Compound, Symmetry, Case, Functional, Result
Nb3Ir, "Pm-3n, cubic", -, PBEsol+DMFT, largest lasting moment of a d shell in the paramagnet 0.062 μB; largest instantaneous moment of a d shell 1.718 μB
Sc2Mn2Ga2C(100) slab, "C2/m, monoclinic", 13.0 Å thick layer, PBEsol+DMFT, largest lasting moment of a d shell in the paramagnet 3.782 μB; largest instantaneous moment of a d shell 3.890 μB
K2PdS2, Cmc21, "(010) surface, 5.7 Å film", PBEsol+DMFT, largest lasting moment of a d shell in the paramagnet 0.019 μB; largest instantaneous moment of a d shell 0.795 μB
MnZnTi2O6, "R3, rhombohedral", "zinc-site indium (InZn), on 1 of 4 sublattice sites", PBEsol+DMFT, largest lasting moment of a d shell in the paramagnet 4.799 μB; largest instantaneous moment of a d shell 4.820 μB
TiAsSe4, P2/m, -, PBEsol+DMFT, largest lasting moment of a d shell in the paramagnet 0.068 μB; largest instantaneous moment of a d shell 1.481 μB; mass enhancement of the quasiparticles 1.033
ScTiSi, -, "(001) film, about 7 Å thick (on the ordered crystal's own axes), with Zr for the outermost Sc", PBEsol+DMFT, largest lasting moment of a d shell in the paramagnet 0.153 μB; largest instantaneous moment of a d shell 1.625 μB; mass enhancement of the quasiparticles 1.067
Mn3Co(100) slab, "I4/mmm, tetragonal", 3.5 Å thick layer, PBEsol+DMFT, largest lasting moment of a d shell in the paramagnet 3.850 μB; largest instantaneous moment of a d shell 3.939 μB
Zr6FeSi2, "P31m, trigonal", "neutral antisite iron on the silicon sublattice (FeSi), calculated in a cell of 27 atoms", PBEsol+DMFT, largest lasting moment of a d shell in the paramagnet 0.448 μB; largest instantaneous moment of a d shell 1.869 μB
MgLa2MnO6, "R-3, rhombohedral", -, PBEsol+DMFT, largest lasting moment of a d shell in the paramagnet 2.919 μB; largest instantaneous moment of a d shell 3.122 μB
L10 NiFe, P4/mmm, "Ge substituting for Ni, 12.5% Ge", PBEsol+DMFT, largest lasting moment of a d shell in the paramagnet 2.099 μB; largest instantaneous moment of a d shell 2.503 μB
MnFe2Ga, Immm, "(010) surface, 8.0 Å film", PBEsol+DMFT, largest lasting moment of a d shell in the paramagnet 3.685 μB; largest instantaneous moment of a d shell 3.812 μB
Y4Ru2Ag, R-3m, "(0001) surface, 7.7 Å film", PBEsol+DMFT, largest lasting moment of a d shell in the paramagnet 0.036 μB; largest instantaneous moment of a d shell 1.460 μB; mass enhancement of the quasiparticles 1.042